Calculated properties

With G0W0+BSE, we obtain for Cs3SF in Pm-3m (on the lattice of Rb3SF) a reflectance at 589 nm of 11.13 % and a refractive index at 589 nm of 2.001. Calculations on NbRh in P2/m with PBEsol yield a reflectance at 589 nm of 61.64 %, a refractive index at 589 nm of 3.409, an extinction coefficient at 589 nm of 4.014, a refractive index at 193 nm of 1.040 and an extinction coefficient at 193 nm of 2.823. Calculations on BaSb4O6 in P4/mmm with r²SCAN (remark: doubtful) yield a reflectance at 589 nm of 28.53 %, a refractive index at 589 nm of 2.624 and an extinction coefficient at 589 nm of 1.246. Calculations on VCoNiSi3 in R3m (+2.25% uniaxial strain along [1-100]) with PBEsol (remark: doubtful: differences from other cells or methods may come from unequal k-meshes, smearings or other settings) yield a reflectance at 589 nm of 51.73 %, a refractive index at 589 nm of 4.571 and an extinction coefficient at 589 nm of 2.616. Calculations on Fe4GaTi3 in P4/mmm (+4.5% (001) biaxial strain) with r²SCAN yield a reflectance at 589 nm of 57.08 % and a refractive index at 193 nm of 1.166. Calculations on BiHfO6Sr2 in P2_1/c with PBEsol yield a reflectance at 589 nm of 24.54 %, a refractive index at 589 nm of 2.098, an extinction coefficient at 589 nm of 1.234, a refractive index at 193 nm of 2.384 and an extinction coefficient at 193 nm of 1.359. With PBEsol, we obtain for Cu3Zr5 in P4/mmm (+1.5% (001) biaxial strain) a reflectance at 589 nm of 57.62 %, a refractive index at 589 nm of 3.113, an extinction coefficient at 589 nm of 3.530, a refractive index at 193 nm of 1.249 and an extinction coefficient at 193 nm of 2.043. Calculations on Fe5GeTa4 in P4/mmm with r²SCAN yield a reflectance at 589 nm of 53.18 %, a refractive index at 589 nm of 3.793, an extinction coefficient at 589 nm of 3.071, a refractive index at 193 nm of 1.410 and an extinction coefficient at 193 nm of 2.775.